DFT results

[DFT (PBEsol)] Cu1 F6 Rb1 Sc1 in P312, #149, lattice fixed to that of RbCuAlF₆: spin polarisation of the electronic states near the Fermi level = -100 %, largest local spin magnetic moment μ_spin = 0.742 Bohr magnetons
[WC] Cr1 P1 in I4₁md, #109, lattice fixed to that of VP (remark: doubtful): spin polarisation of the electronic states near the Fermi level = 12.99 %
[optB88-vdW] Cr1 Cu3 La2 P4 in P4̄m2, #115, lattice fixed to that of La₂CrIr₃P₄: spin polarisation of the electronic states near the Fermi level = -10.34 %, largest local spin magnetic moment μ_spin = 3.405 Bohr magnetons
[r2SCAN meta-GGA] Y3TiCo8 in R3m (remark: doubtful): spin polarisation of the electronic states near the Fermi level = -49.02 %, largest local spin magnetic moment μ_spin = 1.576 Bohr magnetons